Computed values

Crystal  Case  Method  Result
aqueous [Fe(C4H5O4)(OH)(H2O)4]⁺  octahedral, sextet, ligand bound by 1 carboxyl O, protonated at carboxyl O; ligand, in any protonation state: succinate  ωB97M-V/SMD//B3LYP-D4 with no outer waters  HOMO energy -10.570 eV; LUMO energy (may be a diffuse state) -1.141 eV; continuum solvation energy -376.0 kJ/mol; dipole moment (about the center of mass) 14.71 D
[Ni(C2H7NO)2(H2O)2]2+ in water  octahedral, triplet, ligand bound by 2 alcohol OH and 2 amine N, protonated at coordinated alcohol O ×2; ligand, in any protonation state: ethanolamine  ωB97M-V/SMD//B3LYP-D4 with no outer waters  HOMO energy -9.728 eV; LUMO energy (may be a diffuse state) 0.585 eV; continuum solvation energy -809.4 kJ/mol; dipole moment (about the center of mass) 3.15 D
aqueous [Ga(NH3)5(H2O)]³⁺  octahedral, singlet  ωB97M-V/SMD//B3LYP-D4 with no outer waters  HOMO energy -11.695 eV; LUMO energy (may be a diffuse state) 0.238 eV; continuum solvation energy -1826.5 kJ/mol; dipole moment (about the center of mass) 1.66 D
[In(CN)(H2O)6]2+ in water  pentagonal bipyramidal, singlet, ligand bound by 1 C; ligand, in any protonation state: cyanide  ωB97M-V/SMD//B3LYP-D4 with no outer waters  HOMO energy -12.099 eV; LUMO energy (may be a diffuse state) 0.075 eV; continuum solvation energy -1032.9 kJ/mol; dipole moment (about the center of mass) 16.87 D
[Al(C7H5O2)(H2O)5]2+ in water  octahedral, singlet, ligand bound by 1 carboxyl O; ligand, in any protonation state: benzoate  ωB97M-V/SMD//B3LYP-D4 with no outer waters  HOMO energy -9.619 eV; LUMO energy (may be a diffuse state) 0.309 eV; continuum solvation energy -943.9 kJ/mol; dipole moment (about the center of mass) 26.75 D
[Mg(C2O4)(H2O)4] in aqueous solution  octahedral, singlet, ligand bound by 2 carboxyl O; ligand, in any protonation state: oxalate  ωB97M-V/SMD//B3LYP-D4 with no outer waters  HOMO energy -9.579 eV; LUMO energy (may be a diffuse state) 0.501 eV; continuum solvation energy -379.3 kJ/mol; dipole moment 29.95 D
[Ga(C2H3O2)(OH)(H2O)4]⁺ in aqueous solution  octahedral, singlet, ligand bound by 1 carboxyl O; ligand, in any protonation state: acetate  ωB97M-V/SMD//B3LYP-D4 with no outer waters  HOMO energy -10.701 eV; LUMO energy (may be a diffuse state) 0.374 eV; continuum solvation energy -353.6 kJ/mol; dipole moment (about the center of mass) 10.79 D
[Zn(CN)(H2O)5]⁺ in aqueous solution  octahedral, singlet, ligand bound by 1 C; ligand, in any protonation state: cyanide  ωB97M-V/SMD//B3LYP-D4 with no outer waters  HOMO energy -11.044 eV; LUMO energy (may be a diffuse state) 0.499 eV; continuum solvation energy -369.6 kJ/mol; dipole moment (about the center of mass) 12.19 D
[MoO2(C2H4NO2)(OH)(H2O)] in aqueous solution  distorted octahedral, singlet, ligand bound by 1 O on N and 1 carbonyl O, protonated at amide N; ligand, in any protonation state: acetohydroxamate  ωB97M-V/SMD//B3LYP-D4 with no outer waters  HOMO energy -9.483 eV; LUMO energy (may be a diffuse state) 0.066 eV; continuum solvation energy -127.9 kJ/mol; dipole moment 14.25 D
[Ga(C2H3O2)(H2O)5]2+ in water  octahedral, singlet, ligand bound by 1 carboxyl O; ligand, in any protonation state: acetate  ωB97M-V/SMD//B3LYP-D4 with no outer waters  HOMO energy -10.883 eV; LUMO energy (may be a diffuse state) 0.236 eV; continuum solvation energy -949.3 kJ/mol; dipole moment (about the center of mass) 11.11 D
[Ni(NH3)6]2+ in water  octahedral, S = 1  ωB97M-V/SMD//B3LYP-D4 with no outer waters  HOMO energy -9.170 eV; LUMO energy (may be a diffuse state) 0.787 eV; continuum solvation energy -781.8 kJ/mol; dipole moment (about the center of mass) 0.04 D
[Al(C6H4O2)(H2O)4]⁺ in aqueous solution  octahedral, singlet, ligand bound by 2 phenolic O; ligand, in any protonation state: catecholate  ωB97M-V/SMD//B3LYP-D4 with no outer waters  HOMO energy -7.624 eV; LUMO energy (may be a diffuse state) 0.406 eV; continuum solvation energy -430.2 kJ/mol; dipole moment (about the center of mass) 20.86 D
[SiO2(C6H4NO2)(OH)]²⁻ anion in water  distorted tetrahedral, singlet, ligand bound by 1 ring N; ligand, in any protonation state: picolinate  ωB97M-V/SMD//B3LYP-D4 with no outer waters  HOMO energy -9.001 eV; LUMO energy (may be a diffuse state) 0.449 eV; continuum solvation energy -944.1 kJ/mol; dipole moment (about the center of mass) 22.70 D
[Ga(S2O3)(H2O)5]⁺ in aqueous solution  octahedral, singlet, ligand bound by 1 S; ligand, in any protonation state: thiosulfate  ωB97M-V/SMD//B3LYP-D4 with no outer waters  HOMO energy -9.450 eV; LUMO energy (may be a diffuse state) 0.218 eV; continuum solvation energy -599.0 kJ/mol; dipole moment (about the center of mass) 33.40 D
[Ru(C2H6O7P2)(H2O)4]⁺ in aqueous solution  octahedral, doublet, ligand bound by 2 phosphoryl O, protonated at alcohol O and phosphoryl O ×2; ligand, in any protonation state: 1-hydroxyethane-1,1-diphosphonate  ωB97M-V/SMD//B3LYP-D4 with no outer waters  HOMO energy -9.784 eV; LUMO energy (may be a diffuse state) -1.201 eV; continuum solvation energy -422.3 kJ/mol; dipole moment (about the center of mass) 20.07 D
aqueous [CrF3(OH)(H2O)2]⁻ ion  six-coordinate octahedral, total spin 3/2  ωB97M-V/SMD//B3LYP-D4 with no outer waters  HOMO energy -9.323 eV; LUMO energy (may be a diffuse state) 0.692 eV; continuum solvation energy -420.5 kJ/mol; dipole moment (about the center of mass) 14.38 D